We ran optB88-vdW//rev-vdW-DF2 on H2O adsorbed on ethylbenzene-precovered Mo(321) (1.2 PhEt/nm²) (1.67 nm² cell, PhEt: ethylbenzene) (remark: the same calculation in rev-vdW-DF2 missed its lab check on clean surfaces; the clean surface's cell may differ in width) and found that its change in adsorption energy relative to the clean surface (positive = weaker binding) is 0.00 eV.
We ran optB88-vdW//rev-vdW-DF2 on Sc(acac)3 adsorbed on Al/Sc-terminated Al3Sc(111) precovered with 15.3 Al per nm² (2.03 nm² cell, acac: acetylacetonate) (remark: the same calculation in rev-vdW-DF2 missed its lab check on clean surfaces; the surface itself rearranges; an adsorbed state may be short-lived; it binds differently on the clean surface) and found that its change in adsorption energy relative to the clean surface (positive = weaker binding) is 0.67 eV.
We ran rev-vdW-DF2 on CH3 adsorbed on Rh(211) precovered with 1.7 acac per nm² (1.78 nm² cell, acac: acetylacetonate) (remark: this method missed its lab check on clean surfaces; the clean surface's cell may differ in width) and found that its change in adsorption energy relative to the clean surface (positive = weaker binding) is 0.01 eV.
We ran optB88-vdW//rev-vdW-DF2 on AlH(CH3) adsorbed on Al-terminated θ-CuAl2(001) precovered with 2.2 Me-amd per nm² (1.83 nm² cell, Me-amd: N,N'-dimethylacetamidinate) (remark: the same calculation in rev-vdW-DF2 missed its lab check on clean surfaces; the layer has a lower arrangement that the search missed; the clean surface's cell may differ in width) and found that its change in adsorption energy relative to the clean surface (positive = weaker binding) is -0.22 eV.
We ran r2SCAN+rVV10//rev-vdW-DF2 on W(CH3)6 adsorbed on Si-terminated tetragonal WSi2(112) precovered with 14.5 Si per nm² (1.24 nm² cell) (remark: the same calculation in rev-vdW-DF2 missed its lab check on clean surfaces; an adsorbed state may be short-lived; the search may have missed a lower arrangement of the layer; it binds differently on the clean surface) and found that its change in adsorption energy relative to the clean surface (positive = weaker binding) is -0.08 eV.
When MoCl4 adsorbed on Si-terminated tetragonal MoSi2(112) precovered with 6.5 CH3 per nm² (1.24 nm² cell) is calculated with rev-vdW-DF2 (remark: this method missed its lab check on clean surfaces; the surface itself rearranges; the layer rearranges into a higher form than its reference, and a lower one may exist; it may split as it lands; the layer has a lower arrangement that the search missed; may include a further rebuilding of the surface), the change in adsorption energy relative to the clean surface (positive = weaker binding) is 1.88 eV.
We ran optB88-vdW//rev-vdW-DF2 on SiH2I/Si-terminated NbSi2(10-12) with an Br precoverage of 6.5 nm⁻² (in-plane cell area 1.53 nm²) (remark: the same calculation in rev-vdW-DF2 missed its lab check on clean surfaces; the surface itself rearranges; the layer rearranges into a higher form than its reference, and a lower one may exist; a bond is so stretched that an adsorbate may be little more than its pieces; the clean surface was searched harder than the layer) and found that its change in adsorption energy relative to the clean surface (positive = weaker binding) is 1.14 eV.
We ran rev-vdW-DF2 on CH3CH2I(ads) on Ru(0001) at a preadsorbed 1,5-COD coverage of 1.3 nm⁻² (1.59 nm² cell, cod: 1,5-cyclooctadiene) (remark: this method missed its lab check on clean surfaces; the clean surface's cell may differ in width) and found that its change in adsorption energy relative to the clean surface (positive = weaker binding) is 0.21 eV.
We ran RPBE//rev-vdW-DF2 on CHOH on Ir(111) at an initial Cp coverage of 1.9 nm⁻² (in-plane cell area 1.61 nm²) (remark: the same calculation in rev-vdW-DF2 missed its lab check on clean surfaces; the layer has a lower arrangement that the search missed; the clean surface's cell may differ in width) and found that its change in adsorption energy relative to the clean surface (positive = weaker binding) is 0.36 eV.
We ran rev-vdW-DF2 on Ni(CH2CHCH2)2 on Ni/Si-terminated NiSi(111) with 5.2 preadsorbed Cl atoms/nm² (in-plane cell area 1.16 nm²) (remark: this method missed its lab check on clean surfaces; the layer rearranges into a higher form than its reference, and a lower one may exist; the search may have missed a lower arrangement of the layer; it binds differently on the clean surface) and found that its change in adsorption energy relative to the clean surface (positive = weaker binding) is 1.52 eV.
When Ru(dmbd)(CO)3 adsorbed on Al-terminated RuAl(100) precovered with 22.3 Ru per nm² (1.61 nm² cell, dmbd: 2,3-dimethylbutadiene) is calculated with rev-vdW-DF2 (remark: this method missed its lab check on clean surfaces; an adsorbed state may be short-lived; it may split as it lands; the search may have missed a lower arrangement of the layer; it binds differently on the clean surface), the change in adsorption energy relative to the clean surface (positive = weaker binding) is -4.15 eV.
When Si2Cl6 adsorbed on Si-terminated Mo3Si(110) with 8.9 × 10¹⁴ atoms/cm² of predeposited Si (in-plane cell area 1.35 nm²) is calculated with r2SCAN+rVV10//rev-vdW-DF2 (remark: the same calculation in rev-vdW-DF2 missed its lab check on clean surfaces; it binds differently on the clean surface), the change in adsorption energy relative to the clean surface (positive = weaker binding) is 0.09 eV.